Compound, Space group, System, Theory, Work function [eV], experimental value
corundum-type V2O3, R-3c, (0001) surface, r2SCAN meta-GGA, 3.39, V2O3 (R-3c): work function 4.9 eV (average for clean surface)
TiW4, "C2/m, #12", (20-1) facet, r2SCAN meta-GGA, 4.32, -
TaMoC, "C2/m, #12", (100) facet, r2SCAN meta-GGA, 4.68, -
CoPd3Bi8, P2/m, "(10-2) surface, no spin", r²SCAN+rVV10, 4.24, -
TaNb12Al3, "Pmmm, #47", (122) facet, r2SCAN meta-GGA, 3.93, -
Y5CSe4, I4/m, (310) surface, r²SCAN+rVV10, 2.60, -
Ba2PdGa7, "P-4m2, #115", (112) facet, r2SCAN meta-GGA, 3.49, -
Hf3O, R-3c, (11-23) surface, DFT (PBEsol), 3.90, -
Th3Cd2C, "Cmmm, #65", (130) facet, r2SCAN meta-GGA, 3.09, -
Y2Ni, Pnma, "(001) surface, no spin", r2SCAN meta-GGA, 2.64, -
Er6BeS5, C2/m, (010) surface, r2SCAN meta-GGA, 2.62, -
LaPd5, P6/mmm, (10-13) surface, DFT (PBEsol), 4.35, -
CuAl, "Pm-3m, #221", (221) facet, r2SCAN meta-GGA, 4.46, -
Lu2CoGa8, "P4/mmm, #123", "(101) facet, no spin", r2SCAN meta-GGA, 3.83, -
CuAl2-type Ta2Ni, I4/mcm, "(101) surface, no spin", r2SCAN meta-GGA, 4.34, -
CsCl-type CaTl, Pm-3m, (221) surface, r²SCAN+rVV10, 3.23, -
Hf3As2, "Pnma, #62", (201) facet, r2SCAN meta-GGA, 3.78, -
In3Se2S2, C2/m, (201) surface, r²SCAN+rVV10, 4.16, -
SrPd2Au4, I4/mmm, (321) surface, r2SCAN meta-GGA, 3.83, -
Ruddlesden-Popper Sr2IrO4, -, (001) facet, r2SCAN meta-GGA, 2.25, -
Tc8Rh, "I4/mmm, #139", (211) facet, r2SCAN meta-GGA, 4.35, -
Ca3Au2Bi, "Pnma, #62", (210) facet, r²SCAN+rVV10, 3.61, -
TaNb, Cmmm, (113) surface, r2SCAN meta-GGA, 3.87, -
CsCl-type SmRh, -, (111) facet, r2SCAN meta-GGA, 3.14, -